Compound & Symmetry & System & Theory & Surface energy per unit area [J/m2] \\
\hline
LiCN & Pnma & (100) surface & DFT-r2SCAN & 0.22 \\
berlinite (aluminium orthophosphate) & P3$_{1}$21 & (01$\bar{1}$1) slab & DFT-r2SCAN & 1.20 \\
low-pressure magnesium boronitride(10$\bar{1}$0) slab & - & - & DFT-r2SCAN & 1.09 \\
Ir$_{3}$CaSi$_{2}$(101) slab & Imma & another cut & DFT-r2SCAN & 1.78 \\
ZrGe$_{2}$O$_{6}$(101) slab & P4$_{2}$/mnm & - & DFT-r2SCAN & 0.59 \\
InAsS$_{3}$(100) slab & Cm & - & r²SCAN+rVV10 & 0.15 \\
InKSe$_{2}$(110) slab & I$\bar{4}$2d & - & r²SCAN+rVV10 & 0.45 \\
Co$_{17}$Hf$_{2}$(01$\bar{1}$5) slab & R$\bar{3}$m & - & DFT-r2SCAN & 2.53 \\